We ran r2SCAN on r2SCAN+rVV10 geometries on a surface N atom (bonded to 5 Ti, and to Si of the adsorbate; 0.2 Å above the adsorbate-free surface's top heavy atom) beside the adsorbed product of the step SiH2(NHtBu)2 → SiH2(NHtBu)* + NHtBu* on bare, unpassivated (100) TiN (adsorption density 0.86 nm⁻²) (remark: the program warned about the relaxation's electronic state; the product may have lower forms) and found that its initial-state Bader charge of N (no core hole) is -2.11 e and its final-state Bader charge of N, including the core-hole charge is -1.68 e. We ran r2SCAN on r2SCAN+rVV10 geometries on an N atom (in C8H23N2Si; bonded to H, 2 C and Si; donating an H bond to O) of reacted SiH2(NEt2)2 (turned into C8H23N2Si (with H from the slab, on Ga and O)) on OH-terminated amorphous InGaZnO4 (6.9 OH nm⁻²) (adsorption density 0.43 nm⁻²) (remark: one small patch, and a learned potential made the glass; the surface is metastable, as it has a lower form; other products may be lower) and found that its initial-state Bader charge of N (no core hole) is -1.31 e, its final-state Bader charge of N, including the core-hole charge is -1.28 e and its adsorbate Bader electron gain in the core-hole state (overstates charge transfer) is 0.15. When Al on B's site next to Be on B's site in h-BN (P63/mmc) (at the measured lattice, charge -1) is calculated with DFT-r2SCAN, the Bader charge of one N atom 0.7 Å from the defect center is -2.30 e, the Bader charge of one B atom 1.8 Å from the defect center is 2.23 e, the Bader charge of one B atom 2.2 Å from the defect center is 2.23 e, the Bader charge of one N atom 2.3 Å from the defect center is -2.26 e, the Bader charge of one N atom 2.5 Å from the defect center is -2.26 e and the Bader charge of one N atom 2.6 Å from the defect center is -2.25 e. We ran r2SCAN on r2SCAN+rVV10 geometries on an N atom (bonded to 2 C and Zr; one of 2 alike) of intact adsorbed Zr(NEtMe)4 on OH-terminated m-ZrO2(-111) (4.5 bridging OH nm⁻²) (adsorption density 0.75 nm⁻²) (remark: a bond of the surface opens) and found that its initial-state Bader charge of N (no core hole) is -1.27 e, its final-state Bader charge of N, including the core-hole charge is -1.20 e, its adsorbate Bader electron gain in the core-hole state (overstates charge transfer) is 0.20 and its peak-to-peak variation of the initial-state nitrogen 1s shift among like atoms is 0.10 eV. We ran r2SCAN on r2SCAN+rVV10 geometries on an N atom (in C8H25HfN4; bonded to H, 2 C and Hf; donating an H bond to O) of reacted Hf(NMe2)4 (turned into C8H25HfN4 (with H from the slab, on In and O)) on bixbyite-phase In2O3(111) after hydroxylation, with 3.4 OH/nm² in bridging positions (adsorption density 0.56 nm⁻²) (remark: other products may be lower) and found that its initial-state Bader charge of N (no core hole) is -1.25 e, its final-state Bader charge of N, including the core-hole charge is -1.23 e and its adsorbate Bader electron gain in the core-hole state (overstates charge transfer) is 0.16. We ran r2SCAN on r2SCAN+rVV10 geometries on an N atom (bonded to 2 C and Hf, and to Ta of the surface; N-C 1.47 to 1.49 Å, N-Hf 2.28 Å, N-surface Ta 2.32 Å; one of 2 alike) of intact adsorbed Hf(NEtMe)4 on bare cubic TaN(100), distorted (coverage 0.65 per nm²) (remark: the thin slab distorts; the surface is metastable, as it has a lower form; the hole is probably overscreened in this small cell) and found that its final-state Bader charge of N, including the core-hole charge is -1.20 e and its adsorbate Bader electron gain in the core-hole state (overstates charge transfer) is 0.56. When an N atom (bonded to 2 H and N, and to Si of the surface) of intact adsorbed N2H4 on F-terminated α-cristobalite SiO2(101) (4.9 F/nm²) (adsorption density 0.61 nm⁻²) is calculated with r2SCAN on r2SCAN+rVV10 geometries, the initial-state Bader charge of N (no core hole) is -0.90 e, the final-state Bader charge of N, including the core-hole charge is -0.99 e and the adsorbate Bader electron gain in the core-hole state (overstates charge transfer) is 0.14. When a surface N atom (bonded to 3 Ga, and to Ga of the adsorbate; level with the adsorbate-free surface's top heavy atom) beside intact adsorbed GaMe3 on bare, unpassivated (10-10) GaN (adsorption density 1.01 nm⁻²) is calculated with r2SCAN on r2SCAN+rVV10 geometries (remark: at best metastable, as a reacted form is lower), the initial-state Bader charge of N (no core hole) is -1.57 e and the final-state Bader charge of N, including the core-hole charge is -1.33 e.